Calculated properties

DFT (r2SCAN) run on Cu2AlBS4 [No. 82], biaxially strained by +0.8% in the (001) plane finished: strain energy = 0.836 meV atom⁻¹, average in-plane normal stress (+ tensile, − compressive) = 1.019 GPa